TiNi2Al9 (P-1) by MEAM (force field) -> arithmetic mean of the Voigt and Reuss shear moduli 43.19 GPa, VRH-averaged elastic modulus E 114.9 GPa, highest zone-center phonon frequency of the computed cell 411.0 1/cm, ν_H 0.330, polycrystalline longitudinal elastic wave velocity v_l 6.707 km/s, transverse acoustic velocity v_T in polycrystalline form 3.380 km/s